At the DFT (r2SCAN) level, Bi2Ca2RbCs (#99) shows an elastic constant C44 of 5.13 GPa, a Poisson's ratio (Hill average) of 0.283, a longitudinal speed of sound in a polycrystal of 2.536 km/s, a transverse speed of sound in a polycrystal of 1.395 km/s and an elastic Debye temperature of 130.7 K.

At the PET-OMAD-S (machine-learned potential) level, InK4Br4Cl (#87) shows an elastic constant C44 of 4.03 GPa, a highest zone-centre vibration of the computed cell of 124.0 cm⁻¹, an energy of mixing from K4InBr5 and K4InCl5 in the I4/m structure of 4.503 meV/atom, a Poisson's ratio (Hill average) of 0.296, a longitudinal speed of sound in a polycrystal of 2.878 km/s and a transverse speed of sound in a polycrystal of 1.548 km/s.

At the PET-OMat-S (machine-learned potential) level, ZnHg3CdTe5 (#160) shows an elastic constant C44 of 13.33 GPa, a Poisson's ratio (Hill average) of 0.304, a longitudinal speed of sound in a polycrystal of 2.838 km/s, a transverse speed of sound in a polycrystal of 1.507 km/s and an elastic Debye temperature of 152.8 K.

According to PET-OMat-S (machine-learned potential), MoNb2Ge2 (#127) has an elastic constant C44 of 108.9 GPa, a highest zone-centre vibration of the computed cell of 283.3 cm⁻¹, a Poisson's ratio (Hill average) of 0.290, a longitudinal speed of sound in a polycrystal of 5.893 km/s, a transverse speed of sound in a polycrystal of 3.203 km/s and an elastic Debye temperature of 417.7 K.

According to EAM (force field), Pt4PdAu (P4/mmm) has an elastic constant C44 of 54.70 GPa, a Poisson's ratio (Hill average) of 0.404, a longitudinal speed of sound in a polycrystal of 3.909 km/s, a transverse speed of sound in a polycrystal of 1.568 km/s and an elastic Debye temperature of 212.8 K.

At the SevenNet-0 (machine-learned potential) level, Pt8Sb (#139) shows an elastic constant C44 of 43.16 GPa, a Poisson's ratio (Hill average) of 0.442, a longitudinal speed of sound in a polycrystal of 3.629 km/s, a transverse speed of sound in a polycrystal of 1.170 km/s and an elastic Debye temperature of 156.7 K.

According to EAM (force field), Al4CuCo2 (#139) has an elastic constant C44 of 45.13 GPa, a Poisson's ratio (Hill average) of 0.344, a longitudinal speed of sound in a polycrystal of 5.282 km/s, a transverse speed of sound in a polycrystal of 2.575 km/s and an elastic Debye temperature of 355.4 K.

According to SevenNet-0 (machine-learned potential), MoPd3 (I4/mmm) has an elastic constant C44 of 67.25 GPa and a Poisson's ratio (Hill average) of 0.410.

At the SevenNet-0 (machine-learned potential) level, Cu4Rh3 (#139) shows an elastic constant C44 of 56.58 GPa and a Poisson's ratio (Hill average) of 0.393.

According to DFT (PBEsol), RhRuMgSi (#216) has an elastic constant C44 of 92.36 GPa, a Poisson's ratio (Hill average) of 0.286, a longitudinal speed of sound in a polycrystal of 6.507 km/s, a transverse speed of sound in a polycrystal of 3.564 km/s and an elastic Debye temperature of 502.8 K.

At the DFT (r2SCAN) level, Ga4NPAs2 (#121) shows an elastic constant C44 of 74.31 GPa, a Poisson's ratio (Hill average) of 0.243, a Vickers hardness (empirical estimate) of 8.826 GPa, a longitudinal speed of sound in a polycrystal of 5.737 km/s, a transverse speed of sound in a polycrystal of 3.341 km/s and an elastic Debye temperature of 415.1 K.

According to MACE-MPA-0 (machine-learned potential), TlHgCsCl6 (#149) has an elastic constant C44 of 3.44 GPa, a Poisson's ratio (Hill average) of 0.345, a longitudinal speed of sound in a polycrystal of 1.800 km/s, a transverse speed of sound in a polycrystal of 0.876 km/s and an elastic Debye temperature of 87.43 K.

According to SevenNet-0 (machine-learned potential), Ru3Sc3Ge2Si (#189) has an elastic constant C44 of 50.04 GPa, a Poisson's ratio (Hill average) of 0.384, a longitudinal speed of sound in a polycrystal of 5.386 km/s, a transverse speed of sound in a polycrystal of 2.341 km/s and an elastic Debye temperature of 312.1 K.

According to hybrid DFT (HSE06), HgCdGeSiP4 (#82) has an elastic constant C44 of 57.37 GPa, an energy of mixing from Cd2GeSiP4 and Hg2GeSiP4 in the I-4 structure of -0.074 meV/atom, a Poisson's ratio (Hill average) of 0.269, a longitudinal speed of sound in a polycrystal of 5.172 km/s, a transverse speed of sound in a polycrystal of 2.909 km/s and an elastic Debye temperature of 345.1 K.

According to DFT (PBEsol), CsNa4LiBi2 (P3m1) has an elastic constant C44 of 4.63 GPa, a highest zone-centre vibration of the computed cell of 212.5 cm⁻¹, an energy of mixing from CsNa5Bi2 and CsLi5Bi2 in the P3m1 structure of 27.42 meV/atom, a Poisson's ratio (Hill average) of 0.298, a longitudinal speed of sound in a polycrystal of 2.309 km/s and a transverse speed of sound in a polycrystal of 1.239 km/s.

According to PET-OMat-S (machine-learned potential), Mn4Al3 (I4/mmm) has an elastic constant C44 of 163.7 GPa, a Poisson's ratio (Hill average) of 0.221, a longitudinal speed of sound in a polycrystal of 7.116 km/s, a transverse speed of sound in a polycrystal of 4.260 km/s and an elastic Debye temperature of 612.3 K.